Q: What does DFT-PBE give for Sc4InN5 [I4/mmm]?
A: The lowest optical phonon at the zone centre (negative if imaginary) is 110.3 cm⁻¹.

Task: estimate the DFT-PBEsol result for CsI [Fm-3m] (+1% biaxial strain in the (111) plane).
Answer: lowest optical phonon at the zone centre (negative if imaginary) 60.06 cm⁻¹, mean electronic relative permittivity 2.866, long-wavelength refractive index (mean over directions) 1.693 and birefringence (extraordinary less ordinary index) -0.005
As measured, unstrained CsI (CsCl type, Pm-3m) has an electronic permittivity of 3 (infrared reflectivity oscillator fit). As measured, unstrained CsI (Pm-3m) has a refractive index of 1.8 (at 589 nm).

Q: What does MACE-MPA-0 (machine-learned potential) give for tetragonal MnFePtPd [P4mm] (remark: not the ground state)?
A: The lowest optical phonon at the zone centre (negative if imaginary) is 87.79 cm⁻¹.

Task: estimate the DFT-PBEsol result for cubic TiSiO4 (titanium orthosilicate) [F-43m] (external pressure of 2 GPa).
Answer: lowest optical phonon at the zone centre (negative if imaginary) -77.86 cm⁻¹, mean electronic relative permittivity 2.587, long-wavelength refractive index (mean over directions) 1.608 and birefringence (extraordinary less ordinary index) 0.000

Q: What does GFN1-xTB (tight binding) give for a free-standing 2D crystal of PtSe2 (platinum diselenide)?
A: The lowest optical phonon at the zone centre (negative if imaginary) is 145.4 cm⁻¹.

Q: What does MACE-MPA-0+D3(BJ) (machine-learned potential) give for monoclinic BiSb3SeTe5 [Cm]?
A: The lowest optical phonon at the zone centre (negative if imaginary) is 26.64 cm⁻¹.

Q: What does MACE-MPA-0 (machine-learned potential) give for orthorhombic TaTiSi2 [Cmmm]?
A: The lowest optical phonon at the zone centre (negative if imaginary) is 51.53 cm⁻¹.

Q: What does PET-OMat-S (machine-learned potential) give for orthorhombic IrPdSi2 [Pmm2]?
A: The lowest optical phonon at the zone centre (negative if imaginary) is 42.33 cm⁻¹.